Formula & Space group & Case & Theory & Result \\
\hline
Ca3N4Np & I4/mmm, no. 139 & 237Np Mössbauer spectrum & DFT-r2SCAN & Np isomer shift relative to NpAl2 -46 mm/s \\
C4H8Cl2NpO3 & C2/c, no. 15 & 237Np Mössbauer spectrum & r²SCAN+rVV10 & Np isomer shift relative to NpAl2 -41 mm/s \\
CsNpSe2F & P21/m & 237Np Mössbauer spectrum & r²SCAN+rVV10 & Np isomer shift relative to NpAl2 -3 mm/s \\
Cl6CsLiNp & P-31c, no. 163 & 237Np Mössbauer spectrum & DFT-r2SCAN & Np isomer shift relative to NpAl2 -5 mm/s \\
K2AgNp2Se6 & P-1 & 237Np Mössbauer spectrum & r²SCAN+rVV10 & Np isomer shift relative to NpAl2 -4 mm/s \\
I6In2NpRb & R3, no. 146 & 237Np Mössbauer spectrum & DFT-r2SCAN & Np isomer shift relative to NpAl2 29 mm/s \\
Ba3NpO9Ti2 & P-3m1, no. 164 & 237Np Mössbauer spectrum & DFT-r2SCAN & Np isomer shift relative to NpAl2 -13 mm/s \\
Cl8In2NpPb & P2/m, no. 10 & 237Np Mössbauer spectrum & DFT-r2SCAN & Np isomer shift relative to NpAl2 -3 mm/s \\
NpPd2Rb2Te4 & C2/m, no. 12 & 237Np Mössbauer spectrum & r²SCAN+rVV10 & Np isomer shift relative to NpAl2 13 mm/s \\
K4Np3O12Pb & Im-3m, no. 229 & 237Np Mössbauer spectrum & DFT-r2SCAN & Np isomer shift relative to NpAl2 -58 mm/s \\
N6Na3Np2Pa & C2/m, no. 12 & 237Np Mössbauer spectrum & DFT-r2SCAN & Np isomer shift relative to NpAl2 -24 mm/s \\
Rb2NaNpS4 & P2/m & 237Np Mössbauer spectrum & r²SCAN+rVV10 & Np isomer shift relative to NpAl2 -18 mm/s \\
Ca2CoNpO6 & P21/c & 237Np Mössbauer spectrum & DFT-r2SCAN & Np isomer shift relative to NpAl2 -61 mm/s \\
Cs3La2NpTe6 & C2/m, no. 12 & 237Np Mössbauer spectrum & r²SCAN+rVV10 & Np isomer shift relative to NpAl2 26 mm/s \\
NpRb3Sb2Te6 & C2/m, no. 12 & 237Np Mössbauer spectrum & r²SCAN+rVV10 & Np isomer shift relative to NpAl2 23 mm/s \\
Cl6NpSe4 & P-1, no. 2 & 237Np Mössbauer spectrum & r²SCAN+rVV10 & Np isomer shift relative to NpAl2 -6 mm/s \\
Tl3Bi2NpTe6 & C2/m & 237Np Mössbauer spectrum & r²SCAN+rVV10 & Np isomer shift relative to NpAl2 22 mm/s \\
NpO6Y2 & Immm, no. 71 & 237Np Mössbauer spectrum & DFT-r2SCAN & Np isomer shift relative to NpAl2 -51 mm/s \\
BaNpO4Rb & I4mm, no. 107 & 237Np Mössbauer spectrum & DFT-r2SCAN & Np isomer shift relative to NpAl2 -36 mm/s \\
CaMg2NpO6 & R3, no. 146 & 237Np Mössbauer spectrum & DFT-r2SCAN & Np isomer shift relative to NpAl2 -63 mm/s \\
Cl6NaNpTl & P-31c, no. 163 & 237Np Mössbauer spectrum & DFT-r2SCAN & Np isomer shift relative to NpAl2 -5 mm/s \\
Cs2NpO6Tl3 & C2/m, no. 12 & 237Np Mössbauer spectrum & DFT-r2SCAN & Np isomer shift relative to NpAl2 -81 mm/s; Np quadrupole coupling constant -68.83 mm/s; EFG tensor eigenvalue Vzz for Np -35.2 ×10²¹ V/m²; asymmetry parameter η of the Np EFG tensor 0.23 \\
ordered Cs1.5K0.5NpTe3 & C2/m, no. 12 & 237Np Mössbauer spectrum & r²SCAN+rVV10 & Np isomer shift relative to NpAl2 5 mm/s \\
K3Sc2NpTe6 & C2/m & 237Np Mössbauer spectrum & r²SCAN+rVV10 & Np isomer shift relative to NpAl2 23 mm/s \\